According to PBEsol ΔSCF on r2SCAN+rVV10 geometries, a surface Ti atom (bonded to 8 Si, and to S of the adsorbate; level with the adsorbate-free surface's top heavy atom) beside intact adsorbed MeSH on bare C54-TiSi2(001) (coverage 0.64 per nm²) (remark: its lab check passed, but had no case like this; the thin slab distorts; the surface is metastable, as it has a lower form) has a core-level Ti 2p3/2 binding-energy shift (relative to the substrate's own line) of 0.47 eV.
At the RPBE ΔSCF on r2SCAN+rVV10 geometries level, a surface Ti atom (bonded to 5 N, and to N of the adsorbate; 0.1 Å below the adsorbate-free surface's top heavy atom; one of 2 alike) beside intact adsorbed N2H4 on clean (100)-oriented TiN surface (surface coverage 0.86 nm⁻²) (remark: its lab check passed, but had no case like this; the hole is probably overscreened in this small cell) shows a core-level Ti 2p3/2 binding-energy shift (relative to the substrate's own line) of 0.10 eV.
At the r2SCAN ΔSCF on r2SCAN+rVV10 geometries level, a Ti atom (in I2Ti; bonded to 2 I, and to 4 Ir of the surface) of reacted TiI4 (split into I2Ti (on Ir) and 2 × I (on Ir)) on clean Ir(111) (surface coverage 0.98 nm⁻²) (remark: not checked against measurements; other products may be lower; less sure for a transition metal in a compound) shows a core-level Ti 2p3/2 binding-energy shift (relative to Ti bonded to 4 I in gaseous titanium tetraiodide, after adding the adsorbate-free surface's work function) of -3.16 eV, an initial-state part of the Ti 2p3/2 shift (relative to Ti bonded to 4 I in gaseous titanium tetraiodide, after adding the adsorbate-free surface's work function) of -0.76 eV and a final-state (screening) part of the Ti 2p3/2 shift (relative to Ti bonded to 4 I in gaseous titanium tetraiodide, after adding the adsorbate-free surface's work function) of -2.40 eV.
At the HSE06 ΔSCF on r2SCAN+rVV10 geometries level, a Ti atom (in C6H18N3Ti; bonded to 3 N, and to 2 O of the surface) of the adsorbed product of the step O-H* + Ti(NMe2)4 → O-Ti(NMe2)3* + HNMe2 on a-InGaZnO4 functionalized with OH at 6.9 groups/nm² (surface coverage 0.86 nm⁻²) (remark: not checked against measurements; one small patch, and a learned potential made the glass; the surface is metastable, as it has a lower form; the product may have lower forms; less sure for a transition metal in a compound) shows a core-level Ti 2p3/2 binding-energy shift (relative to Ti bonded to 4 N in gaseous Ti(NMe2)4) of 0.56 eV.
At the PBEsol ΔSCF on r2SCAN+rVV10 geometries level, a Ti atom (in C4H12N2Ti; bonded to 2 N, and to 3 O of the surface) of the adsorbed product of the step O-H* + O-Ti(NMe2)3* → (O)2Ti(NMe2)2* + HNMe2 (earlier: Ti(NMe2)4 binds at O-H and loses NMe2 as HNMe2) on hydroxylated anatase TiO2(001) surface (4.7 terminal OH/nm²) (surface coverage 0.78 nm⁻²) (remark: not checked against measurements; the real surface's full reconstruction is left out; the product may have lower forms; less sure for a transition metal in a compound) shows a core-level Ti 2p3/2 binding-energy shift (relative to Ti bonded to 4 N in gaseous Ti(NMe2)4) of 1.68 eV.
At the PBEsol ΔSCF on r2SCAN+rVV10 geometries level, a Ti atom (in C4H14N3Ti; bonded to 3 N, and to N of the surface) of the adsorbed product of the step N-Ti(NMe2)3* + NH3 → N-Ti(NH2)(NMe2)2* + HNMe2 (earlier: Ti(NMe2)4 binds at N-H and loses NMe2 as HNMe2) on β-Si3N4(0001) termination carrying 6.0 NH2 + 6.0 NH per nm² (surface coverage 0.67 nm⁻²) (remark: not checked against measurements; the product may have lower forms; less sure, as electrons probably drifted into a level that the hole pulls down; less sure for a transition metal in a compound) shows a core-level Ti 2p3/2 binding-energy shift (relative to Ti bonded to 4 N in gaseous Ti(NMe2)4) of -0.59 eV.
At the HSE06 ΔSCF on r2SCAN+rVV10 geometries level, a Ti atom (bonded to 4 Cl, and to O of the surface) of intact adsorbed TiCl4 on clean m-HfO2(-111) (surface coverage 0.76 nm⁻²) (remark: not checked against measurements; less sure, as electrons probably drifted into a level that the hole pulls down; less sure for a transition metal in a compound) shows a core-level Ti 2p3/2 binding-energy shift (relative to Ti bonded to 4 Cl in gaseous TiCl4) of -1.37 eV.
According to HSE06 ΔSCF on r2SCAN+rVV10 geometries, a Ti atom (bonded to 4 I, and to O of the surface) of intact adsorbed TiI4 on hydroxylated α-cristobalite SiO2(101) (single silanols, 4.9 OH/nm²) (surface coverage 0.61 nm⁻²) (remark: not checked against measurements; less sure for a transition metal in a compound) has a core-level Ti 2p3/2 binding-energy shift (relative to Ti bonded to 4 I in gaseous titanium tetraiodide) of -0.47 eV.